crystal	symmetry	functional	remark	formation energy from the elements [eV/atom]
cesium lead fluoride Cs2PbF6	P-3m1, trigonal	r²SCAN+SOC	-	-2.63
tin platinum selenide Sn2PtSe6	C2/m, monoclinic	rVV10	-	-0.34
Li2CuSn2	I41/amd	SG4	doubtful: it includes the strain energy of another functional's geometry	-0.34
AgSnSb	Pbca	optPBE-vdW	doubtful: it includes the strain energy of another functional's geometry	0.11
Co3CrTe4Br4	P1, triclinic	rVV10	-	-0.40
Nb2Ir9Rh intermetallic	P4/mmm, tetragonal	HSE06	-	-0.49
Cr5MgTe6Se2	R3m, rhombohedral	r²SCAN	-	-0.60
Au3AgSn3	R-3	PBEsol	-	-0.11
Ag2ZnSiS2Te2	Fmm2	PBEsol	-	-0.24
Sr12SiGe3O4	Pm, monoclinic	r²SCAN	-	-1.58
Pd2AgSn intermetallic	Fm-3m, cubic	LDA	doubtful: it includes the strain energy of another functional's geometry	-0.39
platinum palladium telluride PtPdTe4	C2/m, monoclinic	MACE-MPA-0 (machine-learned potential)	-	-0.41